- Li2SiS3 (Cmc21, #36): BEEF-vdW calculated band gap 3.19 eV
- Zn4FeSc2Ge2 (I4/mmm, #139): LDA calculated band gap 0.00 eV
- Bi2O2Se (I4/mmm, #139), shear strain of +1.5% between the [001] and [100] directions: HISS+SOC calculated band gap 1.16 eV
- Ti4S5Te3 (P3m1, #156): rev-vdW-DF2 calculated band gap 0.00 eV